Calculated properties

r2SCAN gives an O atom (bonded to 1 In, 1 Ga and 1 Zn at 1.79 to 2.15 Å) in non-crystalline InGaZnO$_{4}$ formed by cooling at 3 kelvin per picosecond (sample 5, generated by quenching, no defect introduced) (remark: such values missed their lab check; a learned potential made the glass) a ¹⁷O quadrupole coupling constant (C_Q) of 5.48 MHz and a quadrupolar asymmetry parameter η$_{Q}$ of 0.07.

HSE06 on r2SCAN geometries predicts that an O atom (bonded to 2 Ga and 1 Zn at 1.82 to 2.00 Å) in amorphous In-Ga-Zn oxide (In:Ga:Zn = 3:1:2) (defect-free, quenched sample 2) (remark: such values missed their lab check; a learned potential made the glass) has a ¹⁷O quadrupole coupling constant (C_Q) of 5.69 MHz.

HSE06 on r2SCAN geometries gives an O atom (of a hydroxyl; neighbours Zn at 2.02 Å (which has 4 O), Zn at 2.11 Å (5 O), Zn at 2.12 Å (4 O); H at 0.968 Å; 0.97 Å from the defect) at interstitial H (charge +1; as a hydroxyl; nearest metals Zn at 2.3 Å, Zn at 2.4 Å, Zn at 2.5 Å, Zn at 2.7 Å and Zn at 2.7 Å) in amorphous gallium zinc oxide with an atomic Ga:Zn ratio of 1:5 (remark: such values missed their lab check; a learned potential made the glass; includes a lasting rearrangement of the glass) a ¹⁷O quadrupole coupling constant (C_Q) of -6.32 MHz and a quadrupolar asymmetry parameter η$_{Q}$ of 0.57.

r2SCAN with semicore states predicts that an O atom (bonded to 3 In and 1 Zn at 2.12 to 2.21 Å) in a-In–Ga–Zn–O with cation ratio In:Ga:Zn = 1:1:2 (sample 6, generated by quenching, no defect introduced) (remark: such values missed their lab check; a learned potential made the glass) has a ¹⁷O quadrupole coupling constant (C_Q) of 2.63 MHz.